| crystal | case | theory | remark | result |
|---|---|---|---|---|
| amorphous Ga-Zn oxide (Ga:Zn = 1:1) | Ga atom (bonded to 4 O; 2.46 Å from the defect) at interstitial H (charge -1; as H on metal; nearest metals Zn at 1.7 Å, Zn at 1.8 Å, Ga at 2.5 Å, Zn at 3.1 Å and Ga at 3.3 Å) | HSE06 on r²SCAN geometries | such values missed their lab check; a learned potential made the glass; usually not the lowest form at this charge | nuclear quadrupole coupling constant C_Q of ⁷¹Ga 11.8 MHz |
| amorphous In-Ga oxide (In:Ga = 3:1) | Ga atom (neighbours O at 1.84, 1.85 and 1.89 Å; H at 1.59 Å; nearest metal In at 2.99 Å; 1.59 Å from the defect) at an O vacancy holding one H (charge +1; as H on metal; the missing O was bonded to 3 In and 1 Ga; nearest metals Ga at 1.8 Å, In at 2.3 Å, In at 2.4 Å, In at 2.8 Å and In at 3.7 Å) | HSE06 on r²SCAN geometries | such values missed their lab check; a learned potential made the glass | nuclear quadrupole coupling constant C_Q of ⁷¹Ga 22.5 MHz; quadrupole asymmetry parameter η 0.78 |
| amorphous mixed oxide of indium, gallium and zinc in the atomic proportions 2:1:3 | Ga atom (bonded to 4 O; 3.85 Å from the defect) at an O vacancy (charge +2; the missing O was bonded to 2 In and 2 Zn; nearest metals Zn at 2.5 Å, Zn at 2.5 Å, In at 2.5 Å, In at 3.0 Å and Zn at 3.1 Å) | LAK on r²SCAN geometries | such values missed their lab check; a learned potential made the glass | nuclear quadrupole coupling constant C_Q of ⁷¹Ga -9.1 MHz |
| amorphous mixed oxide of indium, gallium and zinc in the atomic proportions 2:2:1 | Ga atom (bonded to 4 O at 1.80 to 1.92 Å), defect-free, quenched sample 3 | HSE06 on r²SCAN geometries | such values missed their lab check; a learned potential made the glass | nuclear quadrupole coupling constant C_Q of ⁷¹Ga 21.3 MHz |
| amorphous In-Ga-Zn oxide (In:Ga:Zn = 5:1:3) | Ga atom (with a share of the trapped electrons; neighbours O at 1.87, 1.88 and 1.95 Å; nearest metal Zn at 2.72 Å; 1.56 Å from the defect) at an O vacancy (charge 0; the missing O was bonded to 1 Ga and 2 Zn; nearest metals Ga at 1.6 Å, Zn at 1.7 Å, Zn at 1.8 Å, In at 3.0 Å and Ga at 3.4 Å) | r2SCAN meta-GGA | such values missed their lab check; a learned potential made the glass | nuclear quadrupole coupling constant C_Q of ⁷¹Ga 14.0 MHz; quadrupole asymmetry parameter η 0.10 |
| amorphous gallium zinc oxide with an atomic Ga:Zn ratio of 5:1 | Ga atom (bonded to 5 O; 3.89 Å from the defect) at an O vacancy holding one H (charge +1; as H on metal; the missing O was bonded to 3 Ga; nearest metals Ga at 1.8 Å, Ga at 2.2 Å, Ga at 2.4 Å, Ga at 3.3 Å and Ga at 3.5 Å) | LAK on r²SCAN geometries | such values missed their lab check; a learned potential made the glass | nuclear quadrupole coupling constant C_Q of ⁷¹Ga 11.2 MHz |
| amorphous indium gallium oxide with an atomic In:Ga ratio of 1:2 | Ga atom (bonded to 5 O; 2.45 Å from the defect) at interstitial H (charge +1; as a hydroxyl; nearest metals Ga at 2.4 Å, Ga at 2.4 Å, Ga at 2.7 Å, Ga at 2.8 Å and Ga at 3.0 Å) | LAK on r²SCAN geometries | such values missed their lab check; a learned potential made the glass; includes a lasting rearrangement of the glass; the sign means little, as η is near 1 | nuclear quadrupole coupling constant C_Q of ⁷¹Ga 10.9 MHz |
| amorphous gallium zinc oxide with an atomic Ga:Zn ratio of 1:2 | Ga atom (bonded to 4 O at 1.81 to 1.92 Å), defect-free, quenched sample 2 | LAK on r²SCAN geometries | such values missed their lab check; a learned potential made the glass | nuclear quadrupole coupling constant C_Q of ⁷¹Ga 21.9 MHz |
| amorphous mixed oxide of indium, gallium and zinc in the atomic proportions 1:3:2 | Ga atom (bonded to 4 O; 2.47 Å from the defect) at an O vacancy holding two H (charge +2; as one H on metal and a hydroxyl; the missing O was bonded to 2 In and 1 Ga; nearest metals Ga at 1.9 Å, In at 2.1 Å, In at 2.2 Å, Ga at 3.2 Å and Ga at 3.2 Å) | r2SCAN meta-GGA | such values missed their lab check; a learned potential made the glass | nuclear quadrupole coupling constant C_Q of ⁷¹Ga 17.3 MHz; quadrupole asymmetry parameter η 0.85 |
| Ga2O3 with an amorphous structure | Ga atom (bonded to 4 O; 2.68 Å from the defect) at interstitial H (charge -1; as H on metal; nearest metals Ga at 1.5 Å, Ga at 2.7 Å, Ga at 2.9 Å, Ga at 3.1 Å and Ga at 3.4 Å) | HSE06 on r²SCAN geometries | such values missed their lab check; a learned potential made the glass; usually not the lowest form at this charge | nuclear quadrupole coupling constant C_Q of ⁷¹Ga 23.2 MHz |
| amorphous InGaZnO4 cooled from the melt at 270 K/ps | Ga atom (bonded to 4 O; 3.96 Å from the defect) at interstitial H (charge -1; as H on metal; nearest metals In at 1.7 Å, Zn at 3.0 Å, Ga at 3.2 Å, Zn at 3.4 Å and Zn at 3.5 Å) | HSE06 on r²SCAN geometries | such values missed their lab check; a learned potential made the glass; usually not the lowest form at this charge | nuclear quadrupole coupling constant C_Q of ⁷¹Ga 14.0 MHz |
| amorphous mixed oxide of indium, gallium and zinc in the atomic proportions 1:1:4 | Ga atom (bonded to 4 O at 1.80 to 1.87 Å), defect-free, quenched sample 3 | HSE06 on r²SCAN geometries | such values missed their lab check; a learned potential made the glass | nuclear quadrupole coupling constant C_Q of ⁷¹Ga -18.1 MHz |
| amorphous mixed oxide of indium, gallium and zinc in the atomic proportions 1:2:1 | Ga atom (bonded to 4 O at 1.80 to 1.91 Å), defect-free, quenched sample 2 | r2SCAN meta-GGA | such values missed their lab check; a learned potential made the glass | nuclear quadrupole coupling constant C_Q of ⁷¹Ga 20.9 MHz; quadrupole asymmetry parameter η 0.82 |
| amorphous mixed oxide of indium, gallium and zinc in the atomic proportions 3:1:1 | Ga atom (bonded to 4 O; 3.07 Å from the defect) at interstitial H (charge -1; as H on metal; nearest metals Ga at 1.6 Å, Ga at 2.1 Å, Ga at 3.1 Å, In at 3.2 Å and In at 3.2 Å) | LAK on r²SCAN geometries | such values missed their lab check; a learned potential made the glass; usually not the lowest form at this charge | nuclear quadrupole coupling constant C_Q of ⁷¹Ga -26.0 MHz |
| amorphous mixed oxide of indium, gallium and zinc in the atomic proportions 1:3:6 | Ga atom (bonded to 4 O; 3.80 Å from the defect) at an O vacancy holding one H (charge -1; as H on metal; the missing O was bonded to 1 Ga and 3 Zn; nearest metals Ga at 1.7 Å, Zn at 2.0 Å, Zn at 2.7 Å, Zn at 3.1 Å and Zn at 3.2 Å) | HSE06 on r²SCAN geometries | such values missed their lab check; a learned potential made the glass; it may ionize in a larger cell; metals trap two of the electrons, and in HSE06 such forms are almost never as stable as charge +1 | nuclear quadrupole coupling constant C_Q of ⁷¹Ga 15.5 MHz |
| amorphous indium gallium oxide with an atomic In:Ga ratio of 1:5 | Ga atom (bonded to 5 O; 3.81 Å from the defect) at interstitial H (charge -1; as a hydroxyl; nearest metals Ga at 2.6 Å, Ga at 2.6 Å, Ga at 2.7 Å, Ga at 2.8 Å and Ga at 2.8 Å) | HSE06 on r²SCAN geometries | such values missed their lab check; a learned potential made the glass; metals trap two of the electrons, and in HSE06 such forms are almost never as stable as charge +1; includes a lasting rearrangement of the glass | nuclear quadrupole coupling constant C_Q of ⁷¹Ga 12.7 MHz |